compound & space group & system & functional & remark & result \\
\hline
polar orthorhombic HfO$_{2}$ & Pca2$_{1}$ & lanthanum-on-hafnium substitution (La$_\text{Hf}$), charge +2, spin 3/2, about C1 symmetry, nucleus: O with 3 Hf at 2.08 to 2.30 Å and 1 O at 2.26 Å, 2.79 Å from the atom with the most spin & r2SCAN on HSE06 geometries & a lower, rearranged state exists; the ground state is unsure; the defect's images may have set the spin's place; the electron may be partly the host's own; in a test radical the isotropic part was over 25% off the all-electron value & isotropic ¹⁷O hyperfine coupling a -24.5 MHz; axial ¹⁷O hyperfine coupling b (A∥ = a + 2b) -24.7 MHz \\
α-Al$_{2}$O$_{3}$ & - & lanthanum–chlorine defect pair (La$_\text{Al}$–Cl$_\text{O}$), charge 0, spin 1/2, about C1 symmetry, nucleus: O with 4 Al at 1.86 to 2.09 Å and 1 La at 2.81 Å, 2.81 Å from the atom with the most spin & DD-PBE0 on HSE06 geometries & this charge is never the stable one & isotropic ¹⁷O hyperfine coupling a -65.4 MHz; axial ¹⁷O hyperfine coupling b (A∥ = a + 2b) -4.03 MHz; quadrupole coupling eQVzz/h of ¹⁷O 1.51 MHz; net spin on the atom (in its Voronoi cell) 0.050 electrons \\
monoclinic ZrO$_{2}$ & - & vacancy–germanium defect pair (V$_\text{O}$–Ge$_\text{Zr}$), charge -1, spin 1/2, on the O site with 3 Zr at a mean 2.09 Å, about C1 symmetry, nucleus: O with 3 Zr at 2.08 to 2.16 Å, 2.97 Å from the atom with the most spin & PBEsol on HSE06 geometries & - & isotropic ¹⁷O hyperfine coupling a -7.05 MHz; axial ¹⁷O hyperfine coupling b (A∥ = a + 2b) -1.03 MHz; quadrupole coupling eQVzz/h of ¹⁷O 1.71 MHz; net spin on the atom (in its Voronoi cell) 0.016 electrons \\
beta-Ga$_{2}$O$_{3}$ & - & lithium–aluminum defect pair (Li$_\text{Ga}$–Al$_\text{Ga}$), charge 0, spin 1, on the Ga site with 4 O at a mean 1.84 Å and the Ga site with 6 O at a mean 2.00 Å, about C1 symmetry, nucleus: O with 1 Ga at 1.90 Å, 1 Al at 1.94 Å and 1 Li at 1.98 Å, 3.06 Å from the atom with the most spin & HSE06 & - & isotropic ¹⁷O hyperfine coupling a -29.1 MHz; axial ¹⁷O hyperfine coupling b (A∥ = a + 2b) -62.5 MHz; quadrupole coupling eQVzz/h of ¹⁷O -12.6 MHz; field-gradient asymmetry η 0.52; net spin on the atom (in its Voronoi cell) 0.815 electrons; net s spin on the atom (in its PAW sphere) 0.013 electrons \\
ordered Hf$_{0.5}$Zr$_{0.5}$O$_{2}$ & Pc & strontium–nitrogen defect pair (Sr$_\text{Hf}$–N$_\text{O}$), polar orthorhombic phase, Hf and Zr in alternate (001) planes, charge +2, spin 1/2, on the O site with 2 Hf and 1 Zr at a mean 2.11 Å, about C1 symmetry, nucleus: O with 2 Zr at 2.03 to 2.17 Å and 1 Hf at 2.14 Å, 2.59 Å from the atom with the most spin & DD-PBE0 on HSE06 geometries & - & isotropic ¹⁷O hyperfine coupling a -1.56 MHz; axial ¹⁷O hyperfine coupling b (A∥ = a + 2b) -1.81 MHz; quadrupole coupling eQVzz/h of ¹⁷O 1.53 MHz; net spin on the atom (in its Voronoi cell) 0.009 electrons \\